Calculated properties

HfZrCN (R3m), -0.8% biaxial strain in the (0001) plane by PBEsol => density of states N(E) averaged over approximately EF ± 0.2 eV 0.240 states/eV per atom, mean Fermi speed 8.566 10⁵ m/s, total energy per atom referenced to zero strain 2.693 meV per atom, direction-averaged in-plane stress σip (positive for tension) -4.454 GPa